According to PBEsol, CdMnSSe in Cm (-1.5% biaxial strain in (001), no Poisson relaxation) has a mean distance to the closest neighbouring atom of 2.436 angstrom, a shortest center-to-vertex distance in the S coordination polyhedron of 2.352 angstrom and a longest center-to-vertex distance in the S coordination polyhedron of 2.520 angstrom.